First-principles data

At the PBEsol level, a nanosheet of tantalum(IV) selenide (+1% in-plane uniaxial strain perpendicular to the shortest lattice vector) (remark: without LO-TO splitting) shows a highest optical phonon frequency at Γ of 258 cm-1.
At the optB88-vdW level, hafnium(IV) telluride in No. 164 (remark: without LO-TO splitting) shows a highest optical phonon frequency at Γ of 164 cm-1.